Computed values

When a Bi substitutional on Cd (Bi_Cd) (site 3 of 4) in triclinic Cd₄Zn₂S₃Te₃ (P1) (1 in 8) is calculated with HSE06 hybrid DFT, the calculated widest gap near the Fermi level is 0.923 eV and the calculated gap between filled and empty levels is 0.000 eV.